DFT results

Formula; Space group; Theory; Remark; Result
La3Ni; Pnma; r²SCAN; the magnetic order is undecided; "max. atomic moment 0.04 μ_B; μ_0M_s 0.04 T; magnitude of the spin polarization at the Fermi level 12 %"
NaFe(CO₃)(SeO₃); R3; r²SCAN+U; -; "max. atomic moment 4.02 μ_B; μ_0M_s 0.00 T; energetic preference for ferromagnetism over the lowest-lying alternative ordering -12 meV per magnetic atom"
Cr₈Se₁₃; P3; r²SCAN; -; "max. atomic moment 2.83 μ_B; μ_0M_s 0.28 T; magnitude of the spin polarization at the Fermi level 65 %; energetic preference for ferromagnetism over the lowest-lying alternative ordering -6 meV per magnetic atom"
CaVSiO₄; Pnma; r²SCAN; -; "max. atomic moment 2.23 μ_B; μ_0M_s 0.00 T; energetic preference for ferromagnetism over the lowest-lying alternative ordering -45 meV per magnetic atom"